First-principles data

According to PBE0-D3(BJ)//ωB97X-D3(BJ), the gas-phase dissociative ionization e⁻ + MoCpCl(CO) → MoCl(CO) + Cp⁺ + 2 e⁻ (remark: not checked against measurements) has a thermochemical threshold energy at 0 K of 11.96 eV.
According to PBEsol, P on O's site in α-Al2O3 (R-3c) (charge -1) has an on-site force constant of P (softest direction) of 12.2 eV/Å², an on-site force constant of P (intermediate direction) of 31.7 eV/Å² and an on-site force constant of P (stiffest direction) of 44.0 eV/Å².
According to PBEsol, an Cu vacancy in the (210) surface of fcc Cu (ideal bulk termination) (remark: the same calculation in r2SCAN missed its lab check on pure metals' adatoms; this ideal face wouldn't be stable in equilibrium) has a migration barrier (along [001]) of 0.66 eV and a migration barrier (across [001]) of 0.76 eV.
At the r2SCAN on r2SCAN+rVV10 geometries level, one HF molecule in organosilicate glass (SiCOH) in porous form (methyl:Si = 2:3, cell formula Si₂₇C₁₈O₄₅H₅₄) (bottleneck of one cell, d(center–nearest atom) = 2.56 Å in the unperturbed host, guest–host d_min = 1.92 Å for H···H) (remark: not checked against measurements; the glass is a bond-switching model; a lower path may be missing) shows a barrier to permeation (highest point of the easiest path through the glass, relative to the free gas) of -0.12 eV and a barrier to diffusion (highest point of the easiest path through the glass, relative to the lowest site) of 0.35 eV.
At the r2SCAN-D4//PBE0-D3(BJ) level, the gas-phase reaction SbH2(NHMe) → SbH + MeNH2 (remark: not checked against measurements) shows a reaction enthalpy at 298 K of 73.0 kJ/mol.
According to LDA, 6.25 cat.% La-doped tetragonal ZrO₂ (P42/nmc) with 1.56% compensating plus 3.12% uncompensated vacancies on the O sites (zero pressure, one Zr₃₀La₂O₆₁ SQS) (remark: the same calculation in r2SCAN+rVV10 missed its lab check) has a mean static permittivity (at fixed strain) of 39.7, a lowest principal static permittivity (at fixed strain) of 23.2, a middle principal static permittivity (at fixed strain) of 42.9 and a highest principal static permittivity (at fixed strain) of 53.0.
According to transition-state theory on ωB97M-V//r2SCAN+rVV10, the reaction O-H* + SiMe3(NMe2) → O-SiMe3* + HNMe2 (SiMe3(NMe2) = (dimethylamino)trimethylsilane) on aminated monoclinic HfO2(001), with 3.8 bridging NH2 and 3.8 bridging OH per nm² (1.06 nm² cell, gas at 10 Pa) (remark: r2SCAN+rVV10 missed its lab check on sticking probabilities; a lower path may exist; the slab has a lower form; with estimated vibrations) has a log10 of the net rate per site in s⁻¹, ignoring competing reactions (150 °C) of -21.5, a log10 of the net rate per site in s⁻¹, ignoring competing reactions (250 °C) of -17.9, a log10 of the net rate per site in s⁻¹, ignoring competing reactions (350 °C) of -15.4 and a log10 of the net rate per site in s⁻¹, ignoring competing reactions (450 °C) of -13.6.
At the CCSD(T)//ωB97X-D3(BJ) level, the reaction of SiH₂Cl₂ with (CH₃)₃CNH₂ to form SiH₂ClNHC(CH₃)₃ and HCl in the gas phase (remark: the same calculation in ωB97M-V missed its lab check on activation energies; the saddle lies below the separated products) shows an activation enthalpy at 298 K (from separated reactants, singlet path) of 17.3 kJ/mol.
According to PBEsol on r2SCAN+rVV10 geometries, a shorted capacitor of polar (Pca21) ZrO2 (111) between Cu(111) electrodes (6 cation planes thick, fcc Cu strained to fit the film, abrupt single-domain model, polarization counted from cubic fluorite) (remark: the same calculation in HSE06 missed its lab check; the electrode is strained by up to 5.3%) has an electron barrier (interface that the polarization points away from) of 1.28 eV, an electron barrier (interface that the polarization points toward) of 1.13 eV, a hole barrier (interface that the polarization points away from) of 2.56 eV and a hole barrier (interface that the polarization points toward) of 2.70 eV.
According to r2SCAN, an O atom (bonded to 2 In and 1 Zn; 2.97 Å from the defect) at interstitial H (charge -1; as a hydroxyl; nearest metals Zn at 2.4 Å, In at 2.6 Å, Zn at 2.6 Å, In at 2.7 Å and Zn at 2.9 Å) in amorphous In-Ga-Zn oxide (In:Ga:Zn = 5:1:3) (remark: not checked against measurements; a learned potential made the glass; it may ionize in a larger cell; metals trap two of the electrons, and in HSE06 such forms are almost never as stable as charge +1; includes a lasting rearrangement of the glass; without the cell's charged background, about 0.2 eV higher per unit of positive charge; with the core hole its sign may differ) has an initial-state O 1s binding-energy shift (relative to its element's mean in the defect-free film) of -0.57 eV and an initial-state O 1s binding-energy shift (relative to the same atom without the defect) of -0.29 eV.
According to r2SCAN+rVV10, a free-standing (110) slab of monoclinic (P21/c) Hf₀.₅Zr₀.₅O₂ with 8 cation layers (layered Hf/Zr ordering, 1 adsorbed H₂O per face, 38 Å² surface cell) (remark: not checked against measurements) has a surface stress along the cell's 5.27 Å edge (positive if tensile) of -1.98 N/m, a surface stress perpendicular to the cell's 5.27 Å edge (positive if tensile) of 0.40 N/m and a magnitude of the shear surface stress along the cell's 5.27 Å edge of 0.22 N/m.
At the r2SCAN level, Pca2₁ ZrO₂ with Ga on 3.12% and Nb on 3.12% of the cation sites (zero pressure, one Zr₃₀GaNbO₆₄ SQS) (remark: not checked against measurements) shows a Hill bulk modulus of 192 GPa and a Hill shear modulus of 101 GPa.
At the PBE0-D3(BJ)//ωB97X-D3(BJ) level, the gas-phase dissociative ionization e⁻ + GeMe3(CH2tBu) → GeMe3 + CH2tBu⁺ (rearranged) + 2 e⁻ (remark: not checked against measurements) shows a thermochemical threshold energy at 0 K of 9.60 eV.
According to rev-vdW-DF2, the surface reaction CHCCCH_ads → CHCCC_ads + H_ads on single-crystal Ru(10-15) (remark: not checked against measurements) has a reaction energy (each species adsorbed separately) of -0.04 eV.
According to CCSD(T)//PBE0-D3(BJ), the gas-phase reaction NiCl2(tmeda) → NiCl(tmeda) + Cl (tmeda: tetramethylethylenediamine) has a bond dissociation enthalpy at 298 K of 342.7 kJ/mol.
According to harmonic transition-state theory on RPBE//rev-vdW-DF2, the reaction Co(CO)3(NO)* → Co(CO)3* + NO* on Si-terminated CoSi2(111) precovered with 3.6 CO per nm² (1.12 nm² cell) (remark: the path may rise further; only an estimate, as no saddle converged; may be too fast, as any rise to the separated fragments isn't counted; the reactant is unbound in this method, so this means little) has a log10 of the forward rate constant in s⁻¹ (200 °C) of -4.2, a log10 of the forward rate constant in s⁻¹ (300 °C) of -1.6 and a log10 of the forward rate constant in s⁻¹ (400 °C) of 0.2.
According to r2SCAN+rVV10//rev-vdW-DF2, the reaction Ni(tmeda)Cl* → NiCl* + tmeda* on Si-terminated NiSi2(111) (tmeda: tetramethylethylenediamine) (remark: this method puts whole depositions too far uphill) has a reaction energy (each species adsorbed separately) of -0.19 eV.
According to PBEsol on r2SCAN+rVV10 geometries, a freestanding (100)-oriented film of rocksalt MgO (Fm-3m, 8 cation layers thick) ((2×2) cell, 4 H₂O(ads)/35 Å² on each side) (remark: the same calculation in r2SCAN+rVV10 missed its lab check) has a surface energy (mean of both faces, relative to the crystal and free H2O at 0 K) of -0.55 J/m² and an energy change from the bare film (per H2O taken up, negative if favorable) of -0.845 eV.
At the CCSD(T)//ωB97X-D3(BJ) level, the dissociative attachment process e + AsHBr₂ → H⁻ + AsBr₂ in the gas phase (remark: not checked against measurements) shows a thermochemical threshold energy at 0 K of 2.04 eV.
According to r2SCAN, aluminum-doped ZrO₂ in the polar Pca2_1 phase, Al on 18.8% of cation sites with compensating V_O on 4.69% of O sites (zero pressure, one Zr₂₆Al₆O₆₁ SQS) (remark: the polar phase is strongly distorted) has a mean static permittivity (at fixed strain) of 26.4, a static permittivity along the long axis a (at fixed strain) of 20.0, a static permittivity along b (at fixed strain) of 27.0 and a static permittivity along the polar axis c (at fixed strain) of 32.3.
At the LAK with a full core hole on r2SCAN geometries level, an O atom (neighbours Ga at 1.90 Å (which has 4 O), In at 2.12 Å (5 O), In at 2.30 Å (5 O), In at 2.59 Å (6 O); 3.93 Å from the defect) at an O vacancy (charge +2; the missing O was bonded to 1 In, 1 Ga and 1 Zn; nearest metals In at 2.2 Å, Ga at 2.4 Å, Zn at 2.7 Å, Zn at 2.8 Å and In at 3.2 Å) in amorphous InGaZnO₄ (remark: such values missed their lab check; a learned potential made the glass) shows a shift of the onset of the O K-edge absorption (relative to the same atom without the defect) of 0.26 eV and a shift of the centroid of the O K-edge absorption (relative to the same atom without the defect) of -0.58 eV.
According to LAK on r2SCAN geometries, a Ga atom (neighbours O at 1.87, 1.88, 1.97 and 2.00 Å; nearest metal Ga at 2.94 Å; 4.05 Å from the defect) with the most spin in its sphere at an O vacancy holding one H (charge 0; as H on metal; the missing O was bonded to 1 In, 2 Ga and 1 Zn; nearest metals Ga at 1.8 Å, Zn at 2.1 Å, In at 2.3 Å, Ga at 2.5 Å and Ga at 3.5 Å) in amorphous indium gallium zinc oxide with an atomic ratio of In:Ga:Zn = 1:4:1 (remark: a learned potential made the glass; it may ionize in a larger cell; this form is never the stable one in HSE06) has a net s spin on the atom (in its PAW sphere) of 0.129 electrons, a net p spin on the atom (in its PAW sphere) of 0.088 electrons and a net d spin on the atom (in its PAW sphere) of 0.004 electrons.
At the r2SCAN level, a Ga atom (with a share of the trapped electrons; neighbours O at 1.84, 1.84 and 1.94 Å; nearest metal In at 2.70 Å; 3.44 Å from the defect) at interstitial H (charge -1; as a hydroxyl; nearest metals In at 2.6 Å, In at 2.8 Å, Ga at 2.9 Å, Ga at 3.0 Å and Ga at 3.4 Å) in indium gallium oxide (amorphous, 1 In per 2 Ga) (remark: not checked against measurements; a learned potential made the glass; metals trap two of the electrons, and in HSE06 such forms are almost never as stable as charge +1; without the cell's charged background, about 0.2 eV higher per unit of positive charge; with the core hole its sign may differ) shows an initial-state Ga 1s binding-energy shift (relative to its element's mean in the defect-free film) of 0.02 eV and an initial-state Ga 1s binding-energy shift (relative to the same atom without the defect) of 0.10 eV.
According to HSE06 ΔSCF on r2SCAN+rVV10 geometries, a Si atom (in H8NSi3; bonded to 3 H and N; Si-N 1.75 Å) of reacted trisilylamine (split into H8NSi3 (on Ge) and H (on Ge)) on clean Ge(100)-p(2×2) with buckled dimers (adsorption density 0.78 nm⁻²) (remark: not checked against measurements; other products may be lower) has a core-level Si 2p3/2 binding-energy shift (relative to Si bonded to 3 H and N in gaseous SiH3(NSi2H6)) of -1.04 eV.
According to PBEsol on r2SCAN geometries, an extra Bi atom in fluorosilicate glass (SiOF) with 7% F (in charge state +2, E_F = (E_VBM + E_CBM)/2, averaged over the most favourable site per cell) (remark: not checked against measurements; the glass is a bond-switching model) has a solution energy (against bulk Bi) of 4.28 eV and a solution energy (against a free Bi atom) of 1.38 eV.
At the scalar-relativistic MP2 level, a free pair of neutral rubidium and xenon atoms (lowest state found, E(AB) − E(A) − E(B)) (remark: not checked against measurements) shows an interaction energy (2.6 Å apart) of 1.987 eV, an interaction energy (2.8 Å apart) of 1.058 eV, an interaction energy (3 Å apart) of 0.563 eV, an interaction energy (3.25 Å apart) of 0.260 eV, an interaction energy (3.5 Å apart) of 0.126 eV and an interaction energy (3.75 Å apart) of 0.065 eV.
According to CCSD(T)//ωB97X-D3(BJ), the gas-phase electron-impact dissociative ionization TeF₄ + e⁻ → F⁺ + TeF₃ + 2e⁻ (remark: not checked against measurements) has a thermochemical threshold energy at 0 K of 21.85 eV.
At the DD-RSH-CAM level, W on Al's site in ScAl7N8 (Cm) (an ordered alloy, on the 2a site with 4 N neighbours at a mean 1.91 Å) shows a highest stable charge of 3 e and a lowest stable charge of -2 e.
According to LAK on r2SCAN geometries, an In atom (bonded to 7 O; 3.92 Å from the defect) at interstitial H (charge +1; as a hydroxyl; nearest metals Zn at 2.3 Å, In at 2.3 Å, Zn at 2.4 Å, Ga at 2.7 Å and Zn at 3.0 Å) in amorphous In-Ga-Zn oxide (In:Ga:Zn = 2:1:3) (remark: such values missed their lab check, which had only other elements; a learned potential made the glass; the sign means little, as η is near 1) has a quadrupole coupling C_Q of ¹¹⁵In of 169 MHz.
At the r2SCAN level, an extra Cu atom in borophosphosilicate glass with 3 B and 2 P per 14 Si (q = -1, ensemble mean over amorphous models, lowest-energy site in each) (remark: this method missed its lab check; the glass is a bond-switching model) shows a distance from Cu to its nearest atom of 1.81 Å.
According to ωB97M-V//ωB97X-D3(BJ), gaseous TaHCl3 (name: trichlorohydridotantalum) (remark: not checked against measurements) has a vertical ionization energy of 7.84 eV, an adiabatic ionization energy of 7.44 eV, a vertical electron affinity of 1.42 eV, an adiabatic electron affinity of 1.72 eV and an anion vertical detachment energy of 2.09 eV.
According to r2SCAN+rVV10, the reaction Si-O + HCl → Si-Cl + H-O of one molecule with one Si-O bond in amorphous SiO2 with one OH group to six Si (modelled as Si36O75H6) (mean over 3 typical bonds) (remark: this method missed its lab check on reaction energies; the glass is a bond-switching model; at some sites the attacked bond doesn't fully break; at some sites it includes a lasting rearrangement of the glass) has a reaction energy (from the free gas and the empty glass, negative if favourable) of 0.68 eV.